DFT results

CuAlTeSe (110) surface (space group I2<sub>1</sub>2<sub>1</sub>2<sub>1</sub>), outermost layer CuAlTe<sub>2</sub>, subsurface CuAlSe<sub>2</sub>, from the bulk band edges / HSE06 / electron affinity: 3.9 eV
InAsS3 (space group Pnma), As vacancy, in the growth that favours it most / r2SCAN+rVV10 with HSE06 band edges (remark: further charges may be stable) / formation energy (charge +1, Fermi level at VBM): -0.07 eV / formation energy (charge -1, Fermi level at VBM): 2.36 eV / formation energy (charge -3, Fermi level at VBM): 4.85 eV
Ge(TeO<sub>3</sub>)<sub>2</sub> (space group P2<sub>1</sub>/c), Te self-interstitial (Te<sub>i</sub>) / r2SCAN with HSE06 band edges (remark: further charges may be stable) / full width at half maximum of the emission band at 300 K for electron capture at charge +1: 0.48 eV
FeGa<sub>2</sub>Se<sub>4</sub> (001) surface (space group I-4), outermost layer a half-occupied layer of Ga, subsurface 2 Se, from the bulk band edges / r2SCAN / ionization potential: 5.2 eV
BiNiO3 (space group P-1), (112) surface, ending in O over O and 2 O, from the bulk band edges / r2SCAN+U / ionization potential: 6.4 eV
NiPt (space group I41/amd), (001) surface, ending in NiPt over NiPt / r2SCAN / sphere-integrated magnetic moment of the topmost platinum atoms: 0.43 Bohr magnetons / sphere-integrated magnetic moment of the topmost nickel atoms: 1.02 Bohr magnetons
Ba<sub>3</sub>Sc<sub>2</sub>O<sub>5</sub>S (112) surface (space group P4/mmm), outermost layer Sc, subsurface Ba / r2SCAN / energy separation of unfilled surface states below the conduction-band bottom: 1.43 eV / azimuthally averaged tensile surface stress: -0.3 N/m
La<sub>2</sub>YSi<sub>2</sub> (110) surface (space group P4/mbm), outermost layer a half-occupied layer of Y, subsurface La / r2SCAN / work function: 2.7 eV
wurtzite GaN (space group P63mc), C on Ga's site next to Sn on Ga's site / HSE06 / pair binding energy (positive means attraction) for C<sub>Ga</sub><sup>+</sup> + Sn<sub>Ga</sub><sup>+</sup> -> (C<sub>Ga</sub>–Sn<sub>Ga</sub>)<sup>2+</sup>: -0.34 eV / pair binding energy (positive means attraction) for C<sub>Ga</sub><sup>+</sup> + Sn<sub>Ga</sub><sup>+</sup> + 2 e⁻ -> (C<sub>Ga</sub>–Sn<sub>Ga</sub>)<sup>0</sup>: 1.71 eV
Cu<sub>2</sub>CdGeTeS<sub>3</sub> (space group Cm), electron trapped by its own lattice distortion / r2SCAN (remark: no self-trapped carrier was found) / trapping energy: 0.00 eV
Ba<sub>7</sub>Al<sub>10</sub> (10-11) surface (space group R-3m), outermost layer Ba, subsurface Ba, 2 Al and Al and, on the other side, outermost layer Ba, subsurface 2 Al and Al / r2SCAN / surface energy γ̄ (mean of top and bottom surfaces): 0.72 J/m^2 / mean tensile surface stress averaged over in-plane directions: 0.6 N/m
Ba<sub>3</sub>IrO<sub>5</sub> (space group Immm) / r2SCAN / nearest-neighbour Ir–O distance: 1.94 angstrom / nearest-neighbour Ba–O distance: 2.65 angstrom
Ba<sub>2</sub>La<sub>3</sub>Si<sub>7</sub> (11-20) surface (space group P-62m), outermost layer Si, subsurface Si and 2 La / r2SCAN / work function: 3.8 eV
YCuS<sub>2</sub> (011) surface (space group P2<sub>1</sub>2<sub>1</sub>2<sub>1</sub>), outermost layer Cu, subsurface S / r2SCAN / energy of occupied surface states above the valence band maximum: 0.10 eV / energy separation of unfilled surface states below the conduction-band bottom: 0.29 eV / azimuthally averaged tensile surface stress: 0.6 N/m
HfZrO4 (space group Pc), Al on Hf's site next to Si on Hf's site, an ordered alloy / HSE06 (remark: the host may rearrange around Al_Hf–Si_Hf(+1)) / charge-state transition level (0/+) referenced to the VBM: 0.76 eV / donor ionization energy (0/+): 4.83 eV
K<sub>4</sub>Ru(NO<sub>2</sub>)<sub>6</sub> (10-11) surface (space group R-3), outermost layer O, subsurface KO / r2SCAN / energy of occupied surface states above the valence band maximum: 0.11 eV / azimuthally averaged tensile surface stress: 0.3 N/m